Computed values

Calculations on AgSnSbSe3 in P21/m, No. 11 with r²SCAN+rVV10 yield a nearest-neighbour Ag–Se distance of 2.64 Å, a nearest-neighbour Sb–Se distance of 2.66 Å and a nearest-neighbour Sn–Se distance of 2.89 Å.
With r²SCAN+rVV10, we obtain for AmICl in Pnma, No. 62 an absolute value of eQV_zz/h at the chlorine nucleus of 3.74 MHz and a Cl NQR frequency ν_NQR (highest line) of 1.90 MHz.
With DFT (r2SCAN), we obtain for ScFe3Si2 in P6/mmm, No. 191 a stiffness matrix element C11 of 295 GPa, a stiffness matrix element C12 of 78.1 GPa, a stiffness matrix element C13 of 65.4 GPa, a stiffness matrix element C33 of 356 GPa and a stiffness matrix element C44 of 89.3 GPa.
Calculations on Y5Sn3P in P63/mcm, No. 193 with DFT (r2SCAN) yield a ρ × λ (worst axis) of 249 ×10⁻¹⁶ Ω m².
With r²SCAN+rVV10, we obtain for C10H7BrN2 in P21/c, No. 14 a me* of 3.00 m_e.
Calculations on TlZn4Sb3O12 in R3, No. 146 with DFT (r2SCAN) yield a K0 of 131 GPa.
With DFT (r2SCAN), we obtain for Ag2SiF8 in C2/m, No. 12 an average QTAIM atomic volume of Ag of 15.7 Å³, an average QTAIM atomic volume of Si of 2.3 Å³ and an average QTAIM atomic volume of F of 13.2 Å³.
With DFT (r2SCAN), we obtain for Zr3Pd2Ga4 in C2/m, No. 12 a mean interband ε″ (800–2500 nm) of 37.
With r²SCAN shifted to the HSE06 gap, we obtain for Ca5Al2Ge2N8 in Pbcn, No. 60 a n(0) of 2.20, an optical permittivity ε_opt of 4.83, a real part of the complex refractive index at 589 nm of 2.28, a long-wavelength birefringence of 0.052, a birefringence value (Δn) at λ = 589 nm of 0.064 and a νd of 21.
Calculations on CrI2Br in C2/m, No. 12 with r²SCAN+U+rVV10 shifted to the HSE06 gap yield a theoretical absorption onset energy minus bandgap of 0.41 eV, a direct optical absorption onset E_onset at 10 μm⁻¹ of 2.44 eV, an α_dir(589 nm) of 0.29 per μm and an ideal solar cell efficiency for a 0.5 μm thick absorber with direct absorption only of 15.5 %.
Calculations on FeRu4Ga3 in I4/mmm, No. 139 with DFT (r2SCAN) yield a maximum spin moment within an atomic sphere of 2.99 Bohr magnetons.
With DFT (r2SCAN), we obtain for Ba2Cu4SnSb3 in P-4m2, No. 115 an average volume per atom of 23.5 Å³ per atom.
With r²SCAN+U, we obtain for La3Al2CrO9 in P-3m1 an Al-site Vzz of 0.033 ×10²¹ V/m², an Al-site field-gradient asymmetry parameter of 0.05, an absolute value of eQV_zz/h at the aluminum nucleus of 0.118 MHz, an Al NQR frequency ν_NQR (highest line) of 0.036 MHz, a Cr-site Vzz of -0.091 ×10²¹ V/m² and a Cr-site field-gradient asymmetry parameter of 0.27.
Calculations on SrLa5Au6 in Cmmm, No. 65 with DFT (r2SCAN) yield a 450 nm reflectance of 42 %, a 550 nm reflectance of 66 %, a 633 nm reflectance of 61 % and a 650 nm reflectance of 59 %.
With DFT (r2SCAN), we obtain for NiBi in Cmcm, No. 63 a g(EF) of 0.62 per eV per atom.
With DFT (r2SCAN), we obtain for Ti2NbMo in Cmcm, No. 63 an interband imaginary permittivity ε″ at 3 eV of 18 and an interband imaginary permittivity ε″ at 5 eV of 12.